Calculations on a lithium dopant on a gallium site in β-Ga2O3 (C2/m) (charge +1, spin 3/2, on the Ga site with 4 O at a mean 1.84 Å, about Cs symmetry, nucleus: Ga with 6 O at 1.93 to 2.06 Å, 2.03 Å from the atom with the most spin, mean of 2 alike) with r2SCAN on HSE06 geometries (remark: the ground state is unsure) yield a C_Q(⁶⁹Ga) of 12.3 MHz and a local spin population from Voronoi analysis of -0.008 electrons. With r2SCAN on HSE06 geometries, we obtain for a molybdenum dopant on a gallium site in GaN (charge +2, spin 1/2, about Cs symmetry, nucleus: Ga with 4 N at 1.92 to 2.03 Å, 3.22 Å from the atom with the most spin, mean of 2 alike) a C_Q(⁶⁹Ga) of 28.4 MHz and a local spin population from Voronoi analysis of 0.011 electrons.